First-principles data

NiSi [Pnma] (MnP-type structure, axes b < a < c, in biaxial tension in (001), equal strains in the plane, free along its normal) was studied in DFT-PBEsol (remark: the structure may change to another form before the highest stress; not well converged with the k-mesh, so an early peak may not be real), where its in-plane Cauchy stress (σ_1 + σ_2)/2 under 15.2% biaxial strain equals 15.2 GPa, its in-plane Cauchy stress (σ_1 + σ_2)/2 under 15.5% biaxial strain equals 13.4 GPa and its in-plane Cauchy stress (σ_1 + σ_2)/2 under 16% biaxial strain equals 12.4 GPa.

the titanium nitride TiN [Fm-3m, no. 225] (in biaxial tension in (110), equal strains in the plane, free along its normal) was studied in RPBE (remark: past the first instability in r2SCAN), where its in-plane Cauchy stress (σ_1 + σ_2)/2 under 10% biaxial strain equals 38.4 GPa, its in-plane Cauchy stress (σ_1 + σ_2)/2 under 12% biaxial strain equals 42.8 GPa, its in-plane Cauchy stress (σ_1 + σ_2)/2 under 14% biaxial strain equals 46.4 GPa, its in-plane Cauchy stress (σ_1 + σ_2)/2 under 16% biaxial strain equals 49.1 GPa, its in-plane Cauchy stress (σ_1 + σ_2)/2 under 18% biaxial strain equals 51.1 GPa and its in-plane Cauchy stress (σ_1 + σ_2)/2 under 20% biaxial strain equals 52.5 GPa.